Computed values

Q: What does r2SCAN give for Pd₂InF₇ in P2/m, No. 10?
A: The heat of formation is -1.88 eV per atom.

Q: What does r2SCAN give for Fe₆NiRh₄Ga in P4/mmm, No. 123?
A: The heat of formation is -0.28 eV per atom.

Task: estimate the r2SCAN result for WGaSi in P3212.
Answer: heat of formation -0.10 eV per atom

Task: estimate the r2SCAN result for Co₇NiSi₁₆ in Fm3̄m, No. 225.
Answer: heat of formation -0.41 eV per atom

Q: What does r2SCAN give for Hf₂VN₄ in Pnma, No. 62?
A: The heat of formation is -1.46 eV per atom.

Task: estimate the r2SCAN+U result for Cr2GeO5 in Pmmn.
Answer: heat of formation -2.18 eV per atom

Task: estimate the r2SCANh result for ordered Be₂GaGe₁.₅Si₀.₅N₅ in C2, No. 5.
Answer: heat of formation -0.84 eV per atom

Task: estimate the r2SCAN+rVV10 result for MgZr2SnO6 in Pc.
Answer: heat of formation -3.11 eV per atom

Q: What does r2SCAN+U give for Ti2NbO5 in C2/m?
A: The heat of formation is -3.00 eV per atom.

Task: estimate the r2SCAN result for theta-TaN in P6̄m2, No. 187 (nonmagnetic calculation).
Answer: heat of formation -1.34 eV per atom
Experiment gives TaN (hexagonal) a formation enthalpy of -251 kJ/mol (298 K).

Q: What does r2SCAN+rVV10 give for Zn₅B₁₂Sb₁₁ in P1, No. 1 (nonmagnetic calculation)?
A: The heat of formation is 0.05 eV per atom.

Task: estimate the r2SCAN result for Ag₂InGe in Pmma, No. 51.
Answer: heat of formation 0.06 eV per atom

Q: What does r2SCANh give for Li₃Tc₄ON₇ in Cmc2₁, No. 36 (nonmagnetic calculation)?
A: The heat of formation is -0.58 eV per atom.

Task: estimate the r2SCAN+rVV10 result for Mo5Si6O27 in P-1.
Answer: heat of formation -2.50 eV per atom

Q: What does r2SCAN+U give for InVO₃ in P4mm, No. 99?
A: The heat of formation is -1.94 eV per atom.

Task: estimate the r2SCAN result for Si₂O₃F₂ in P6mm, No. 183.
Answer: heat of formation -3.13 eV per atom

Task: estimate the r2SCAN result for CsScO₂ in I4̄2d, No. 122.
Answer: heat of formation -2.92 eV per atom

Q: What does r2SCAN+rVV10 give for AgCo₂InTe₆ in P2₁, No. 4 (nonmagnetic calculation)?
A: The heat of formation is -0.17 eV per atom.

Task: estimate the r2SCAN+rVV10 result for SiS₃ in P1̄, No. 2.
Answer: heat of formation -0.55 eV per atom

Q: What does r2SCAN give for PtGaSi₂ in R3̄m, No. 166?
A: The heat of formation is -0.37 eV per atom.

Q: What does r2SCAN give for Sr2CoSe4 in Pnma?
A: The heat of formation is -1.29 eV per atom.

Task: estimate the r2SCAN+rVV10 result for NbAl₂C₃ in P2₁/c, No. 14.
Answer: heat of formation -0.06 eV per atom

Q: What does PBEsol give for HfTi₂Co₄Sn₂Sb in Imm2, No. 44?
A: The heat of formation is -0.48 eV per atom.

Task: estimate the r2SCAN result for Al2N in Pm.
Answer: heat of formation -1.04 eV per atom

Q: What does r2SCAN give for CrGe3 in Pmma (no spin)?
A: The heat of formation is 0.19 eV per atom.

Q: What does r2SCAN+rVV10 give for V₃NiSb₅ in Cmc2₁, No. 36?
A: The heat of formation is -0.18 eV per atom.

Task: estimate the r2SCAN+rVV10 result for In₂CrTe₆ in P2₁/c, No. 14.
Answer: heat of formation -0.32 eV per atom

Task: estimate the r2SCAN+U result for CuSiO₃ in Cmcm, No. 63.
Answer: heat of formation -2.17 eV per atom

Task: estimate the r2SCAN+U result for CoSbO₄ in P2/c, No. 13.
Answer: heat of formation -1.42 eV per atom

Q: What does r2SCAN+rVV10 give for Ga3Br5 in P-1?
A: The heat of formation is -0.76 eV per atom.

Task: estimate the r2SCAN+rVV10 result for PtIn₂Se₅ in R3̄m, No. 166.
Answer: heat of formation -0.56 eV per atom

Q: What does r2SCAN give for Li₂TaO₃(OH) in I4̄, No. 82?
A: The heat of formation is -2.42 eV per atom.